Au₃SbSe₄ [#15] (nonmagnetic calculation) was studied in r2SCAN+rVV10, where its calculated electronic band gap equals 0.31 eV.

Tl₅Gd₃O₁₂ [#148] was studied in HSE, where its calculated electronic band gap equals 1.63 eV.

AlPO₄ [#174] was studied in HSE, where its calculated electronic band gap equals 6.06 eV. In the lab, AlPO4 (phase not stated) shows an optical gap of 8.1 eV.

Within HSE, B₂₄C₃O₂ [#8] is found to have a calculated electronic band gap of 3.35 eV.

Within HSE, LaYIrO5 [C2/m] is found to have a calculated electronic band gap of 1.36 eV.

Cs3MgInSn3 [P21/m] was studied in HSE, where its calculated electronic band gap equals 1.32 eV.

Within r2SCANh, Tm₂S₃ [#193] (remark: 4f levels left out) is found to have a calculated electronic band gap of 2.39 eV. As measured, Tm2S3 (cubic) has a band gap of 2.43 eV.

RbK₃(SeS)(CO₃) [#156] was studied in HSE, where its calculated electronic band gap equals 3.02 eV.

Within r²SCAN, Zr₃N₄ [#63] (nonmagnetic calculation) is found to have a calculated electronic band gap of 0.25 eV. Measurements on Zr3N4 (cubic (c-Zr3N4), I-43d) find a band gap of 1.6 eV.

Within r2SCAN+U, SrCo₂GeO₆ [#167] is found to have a calculated electronic band gap of 3.44 eV.

Within r²SCAN, CoSnGe [#64] is found to have a calculated electronic band gap of 0.00 eV.

Within HSE, Ca₄VO₅ [#166] is found to have a calculated electronic band gap of 2.85 eV.

Within r²SCAN, Zr2SiN4 [P-4m2] is found to have a calculated electronic band gap of 0.00 eV.

Within r²SCAN, Al₂Sb [#139] (nonmagnetic calculation) is found to have a calculated electronic band gap of 0.00 eV.

Within HSE, Rb₈PbGe₃S₁₂ [#8] is found to have a calculated electronic band gap of 2.58 eV.

Within r2SCAN+rVV10, Rb₂K₂ZrPo₄ [#19] is found to have a calculated electronic band gap of 2.12 eV.

Within r²SCAN, SrSnC [#65] is found to have a calculated electronic band gap of 0.00 eV.

Li₂CaB₆Te₂ [#41] was studied in r2SCAN+rVV10, where its calculated electronic band gap equals 0.08 eV.

rhombohedral AsI₃ was studied in HSE, where its calculated electronic band gap equals 2.94 eV. Experimentally, AsI3 (R-3) has a band gap of 2.31 eV (90 K, indirect, optical absorption).

Within r2SCAN+rVV10, YAl3Se6 [P-1] is found to have a calculated electronic band gap of 2.42 eV.

Within r2SCAN+U, Ca₅MgFe₄(CO₂)₂(CO₃)₁₂ [#1] is found to have a calculated electronic band gap of 2.36 eV.

Within r²SCAN, KNa2Sc2TiSe6 [P-3m1] is found to have a calculated electronic band gap of 0.00 eV.

Within DD-r2SCANH with spin-orbit coupling, BiNbO4 [Cc] is found to have a calculated electronic band gap of 4.61 eV. When BiNbO4 (phase not stated) is measured, the band gap is 2.6 eV.

RbK₃Na₂Al₂H₁₂ [#224] was studied in HSE, where its calculated electronic band gap equals 3.44 eV.

Within r2SCAN+rVV10, Sn2MoTe5 [P-1] is found to have a calculated electronic band gap of 0.00 eV.

Within r2SCAN+U, Fe3In2O6 [P-1] is found to have a calculated electronic band gap of 0.94 eV.

Sb₃Te₇ [#12] was studied in r2SCAN+rVV10, where its calculated electronic band gap equals 0.00 eV.

Within r²SCAN, VMoC [#129] is found to have a calculated electronic band gap of 0.00 eV. When VMoC (hexagonal) is measured, the band gap is 0 eV (a metal, no gap).

Within r²SCAN, La₂AlO₄ [#194] is found to have a calculated electronic band gap of 0.00 eV.

ZnTiN₂ [#156] was studied in r2SCANh, where its calculated electronic band gap equals 2.04 eV.

Within GW (G₀W₀@r2SCAN), BaHfSe₃ [#62] (start: r²SCAN) is found to have a calculated electronic band gap of 1.52 eV.

Within GGA-PBEsol, Au₂MnIn [#225] is found to have a calculated electronic band gap of 0.00 eV.